Formula & Symmetry & Theory & Remark & Result \\
\hline
monoclinic Hg3 Mg1 Se4 & Pc & HSE12s & - & calculated lowest direct band-gap energy E_dir 0.714 eV \\
orthorhombic Cu6 Ti5 W1 & Cmmm & GGA-PBEsol & without LO-TO splitting & highest-frequency Γ mode without LO–TO splitting 313 cm-1 \\